{"formula": "rutile-type zirconium dioxide(1 0 0) surface", "case": "thickness t = 9.8 Å", "xc": "HSE06@PBE", "ionisation energy [eV]": 8.78}
{"formula": "titania", "case": "film with its surfaces parallel to the (110) planes, slab thickness of about 12 Å", "xc": "GGA-PBEsol", "ionisation energy [eV]": 6.80}
{"formula": "romarchite (stannous oxide)", "case": "two-dimensional crystal, 4 monolayers", "xc": "PBE+D3(BJ)", "ionisation energy [eV]": 4.20, "experiment": "SnO (P4/nmm): ionisation energy = 4.65 eV (film, p-type, measured in air, photoelectron spectroscopy in air)"}
{"formula": "brannerite cadmium metavanadate(0 1 0) surface", "case": "thickness t = 7.1 Å", "xc": "GGA-PBEsol", "ionisation energy [eV]": 7.01}
{"formula": "Al2PAs", "sg": "R3m", "case": "(11-20) surface, 9.9 Å film", "xc": "HSE06 hybrid DFT", "ionisation energy [eV]": 5.96}
{"formula": "Bi2Te2Se", "sg": "R-3m", "case": "two-dimensional crystal, 1L nanosheet", "xc": "MS2", "ionisation energy [eV]": 5.48}
{"formula": "clinopyroxene MgGeO3", "sg": "C2/c", "case": "(001) surface, 10.2 Å film", "xc": "HSE06 hybrid DFT", "ionisation energy [eV]": 7.53}
{"formula": "β-AlGaO3(1 0 0) surface", "case": "thickness t = 5.8 Å", "xc": "rSCAN", "ionisation energy [eV]": 7.27}
{"formula": "ordered Ba0.5Sr0.5F2(11-20) surface", "sg": "R-3m", "case": "thickness t = 6.4 Å", "xc": "GGA-PBEsol", "ionisation energy [eV]": 6.21}
{"formula": "KGaF4", "sg": "I-4m2", "case": "(100) surface, 3.7 Å film", "xc": "HSE06 hybrid DFT", "ionisation energy [eV]": 9.47}
{"formula": "rutile GeO2", "sg": "P42/mnm", "case": "(101) surface, 4.8 Å film", "xc": "HSE06@PBE", "ionisation energy [eV]": 9.46}
{"formula": "α-tellurium dioxide(0 0 1) surface", "case": "thickness t = 5.6 Å", "xc": "HSE06@PBE", "ionisation energy [eV]": 6.63}